With the Boltzmann equation for a metal (on r2SCAN's electron-phonon coupling, with PBEsol's spin-orbit correction), we obtain for rhombohedral MgSn2As2 [R-3m] an electron mean free path λ at 300 K (r2SCAN, with any SOC correction) of 7.7 nm, a phonon contribution to the electrical resistivity at 300 K of 39.47 μΩ-cm, an electrical resistivity of a square nanowire 8 nm wide at 300 K (r2SCAN, with any SOC correction) of 63.6 μΩ-cm, a Drude momentum relaxation time of electrons at 300 K in r2SCAN, with any spin-orbit coupling correction included of 9.8 fs, a maximum-to-minimum directional resistivity ratio from r2SCAN with any spin-orbit coupling correction of 1.34 and a lowest principal value of ρe-ph at 300 K from r2SCAN with any correction for spin-orbit interaction of 36.13 μΩ-cm. With the Boltzmann equation for a metal (on r2SCAN's electron-phonon coupling, with PBEsol's spin-orbit correction), we obtain for rhombohedral CuSb3 [R-3m] an electron mean free path λ at 300 K (r2SCAN, with any SOC correction) of 4.6 nm, a resistivity due to phonon scattering at 300 K, calculated with the r2SCAN functional and any correction for spin-orbit interaction of 20.92 μΩ-cm, an electrical resistivity of a square nanowire 8 nm wide at 300 K (r2SCAN, with any SOC correction) of 26.5 μΩ-cm, a Drude momentum relaxation time of electrons at 300 K in r2SCAN, with any spin-orbit coupling correction included of 3.6 fs, a maximum-to-minimum directional resistivity ratio from r2SCAN with any spin-orbit coupling correction of 1.43 and a lowest principal value of ρe-ph at 300 K from r2SCAN with any correction for spin-orbit interaction of 16.72 μΩ-cm. With phonons alone in r2SCAN, at 300 K, we obtain for rhombohedral Y4As3 [R-3m] an electron mean free path λ at 300 K (r2SCAN, with any SOC correction) of 10.4 nm and a phonon contribution to the electrical resistivity at 300 K of 49.03 μΩ-cm. Calculations on tetragonal Sc3Sb2Te [I4/mmm] with the Boltzmann equation for a metal (on r2SCAN's electron-phonon coupling, with PBEsol's spin-orbit correction) yield an electron mean free path λ at 300 K (r2SCAN, with any SOC correction) of 10.5 nm, a resistivity due to phonon scattering at 300 K, calculated with the r2SCAN functional and any correction for spin-orbit interaction of 22.93 μΩ-cm, an electrical resistivity of a square nanowire 8 nm wide at 300 K (r2SCAN, with any SOC correction) of 38.0 μΩ-cm, a Drude momentum relaxation time of electrons at 300 K in r2SCAN, with any spin-orbit coupling correction included of 16.1 fs, a maximum-to-minimum directional resistivity ratio from r2SCAN with any spin-orbit coupling correction of 1.06 and a lowest principal value of ρe-ph at 300 K from r2SCAN with any correction for spin-orbit interaction of 22.10 μΩ-cm. Calculations on monoclinic Sc5CCl8 [C2/m] with phonons alone in r2SCAN, at 300 K yield an electron mean free path λ at 300 K (r2SCAN, with any SOC correction) of 6.0 nm and a phonon contribution to the electrical resistivity at 300 K of 99.13 μΩ-cm. With phonons alone in r2SCAN, at 300 K, we obtain for rhombohedral calcium subnitride [R-3m] an electron mean free path λ at 300 K (r2SCAN, with any SOC correction) of 34.2 nm and a resistivity due to phonon scattering at 300 K, calculated with the r2SCAN functional and any correction for spin-orbit interaction of 9.82 μΩ-cm. Calculations on Pb5Se6 [C2/m] with the Boltzmann equation for a metal (on r2SCAN's electron-phonon coupling, with PBEsol's spin-orbit correction) yield an electron mean free path λ at 300 K (r2SCAN, with any SOC correction) of 1.9 nm, a resistivity due to phonon scattering at 300 K, calculated with the r2SCAN functional and any correction for spin-orbit interaction of 221.17 μΩ-cm, an electrical resistivity of a square nanowire 8 nm wide at 300 K (r2SCAN, with any SOC correction) of 234.4 μΩ-cm, a Drude relaxation time at 300 K of 5.2 fs, a maximum-to-minimum directional resistivity ratio from r2SCAN with any spin-orbit coupling correction of 1.28 and a lowest principal value of ρe-ph at 300 K from r2SCAN with any correction for spin-orbit interaction of 200.76 μΩ-cm. With phonons alone in r2SCAN, at 300 K, we obtain for orthorhombic Ti4AgIn [Cmmm] an electron mean free path λ at 300 K (r2SCAN, with any SOC correction) of 6.8 nm and a phonon contribution to the electrical resistivity at 300 K of 34.60 μΩ-cm.